Simulation summary

Within HSEsol, CuV$_3$ (space group Cmmm) (at 20 GPa) is found to have a density of states within about 0.2 eV of the Fermi level of 0.569 states/eV per atom and a mean Fermi velocity of 4.823 10⁵ m/s.